formula & space group & experimental value & theory & remark & enthalpy of formation [eV/atom] \\
\hline
hexagonal zinc mercury selenide ZnHgSe$_2$ & No. 187 & - & LDA & doubtful: it includes the strain energy of another functional's geometry & -0.11 \\
hexagonal vanadium aluminum carbide V$_3$AlC$_2$ & No. 194 & - & PET-OMat-S (machine-learned potential) & - & -0.55 \\
BaCu3Ga4 & P4/mmm & - & PET-OMat-S (machine-learned potential) & - & -0.19 \\
orthorhombic Co$_4$Na$_4$PAs$_3$ & No. 25 & - & r²SCAN+rVV10 & doubtful: it includes the strain energy of another functional's geometry & -0.35 \\
Sc3Ta3Al2N2 & Amm2 & - & MACE-MPA-0 (machine-learned potential) & - & -0.78 \\
rhombohedral Zn$_2$SSe & No. 160 & - & r2SCAN & - & -0.90 \\
trigonal Ge$_2$BiGaTe$_5$ & No. 156 & - & r²SCAN+rVV10 & doubtful: it includes the strain energy of another functional's geometry & -0.13 \\
trigonal lead gallium sulfide Pb$_2$Ga$_2$S$_5$ & No. 164 & - & rev-vdW-DF2 & - & -0.56 \\
orthorhombic rubidium manganese copper fluoride Rb$_4$MnCu$_3$F$_{12}$ & No. 38 & - & PBE+U & - & -2.52 \\
cubic NbLuPb$_2$O$_6$ & - & - & MACE-MPA-0 (machine-learned potential) & - & -2.40 \\
trigonal AuPd$_3$In$_4$ intermetallic & No. 156 & - & vdW-DF-C09 & doubtful: it includes the strain energy of another functional's geometry & -0.15 \\
orthorhombic Ru$_7$Co intermetallic & No. 47 & - & PBE & - & 0.13 \\
tetragonal gadolinium lanthanum vanadium carbide GdLa$_2$V$_2$C$_6$ & No. 139 & - & PBE+U & - & 0.09 \\
CdV2Se4 & Fd-3m & - & MACE-MPA-0 (machine-learned potential) & - & -0.62 \\
C49 zirconium disilicide & - & formation enthalpy -159.5 kJ/mol (orthorhombic) & PBEsol & - & -0.76 \\
rhombohedral ZnBe$_3$S$_2$Se$_2$ & No. 160 & - & PBEsol & - & -0.84 \\